Compound  Space group  Case  Theory  Ionization potential [eV]  experimental value
zinc-blende gallium monoarsenide(1 1 0) surface  No. 216  14.2 Å thick  r2SCAN meta-GGA  5.2  ionisation energy = 5.4 eV (single crystal, (110) face, cleaved surface, photoelectric yield spectra)
4H-stannic sulfide  -  freestanding sheet, 2-layer  PBE+D3(BJ)  6.7  SnS2 (P-3m1): ionisation energy = 6.44 eV (single crystal, 300 K, slight surface contamination, possible band bending, XPS)